[r²SCAN+rVV10] RhKRb2Cl6 (P-3m1, trigonal): electron effective mass in the ab plane = 1.2 m_e, electron effective mass along the c axis = 19 m_e
[r²SCAN+rVV10] C20H16Br2 (P-1, triclinic): me* (9° from [01−1]) = 0.72 m_e, conduction-band effective mass 21° off the ac-plane normal = 3.2 m_e, me* at 7° from the (100) plane normal = 11 m_e
[r²SCAN+U] MgV4O20P4 (P-1, triclinic): me* (8° from [110]) = 3.1 m_e, me* (12° from [1−10]) = 4.5 m_e, electron effective mass in a direction tilted 2 degrees from the perpendicular to the ab plane = 34 m_e
[r²SCAN+rVV10] β-PbCsBr3: electron effective mass in the ab plane = 1.0 m_e, electron effective mass along the c axis = 0.10 m_e
[r²SCAN+rVV10] Na2YCl5 (Cmcm): effective electron mass in the a direction = 0.89 m_e, electron effective mass along the b axis = 5.3 m_e
[r²SCAN+rVV10] C14H32I4P2Se2 (P-1, triclinic): me* (6° from [101]) = 3.8 m_e, conduction-band effective mass 9° off the ac-plane normal = 37 m_e
[r²SCAN+rVV10] Ra2Rb2O3 (C2/m, monoclinic): me* (23° from [101]) = 0.35 m_e, electron effective mass along the b axis = 0.48 m_e, me* (13° from [10−1]) = 0.49 m_e
[r²SCAN+U] ULaBa2O6 (R-3, rhombohedral): electron effective mass in the ab plane = 3.1 m_e, electron effective mass along the c axis = 3.5 m_e